Calculated properties

Task: estimate the r2SCAN+rVV10 result for MoO2Cl2 adsorbed on a full inhibitor layer of acetic acid (bound by AcOH → C2H3O* + O* + ½ H2; 3.9 per nm²) on Mo(110) (clean surface) (1.54 nm² surface unit cell).
Answer: nearest molecule-to-surface Mo-Mo distance 2.70 Å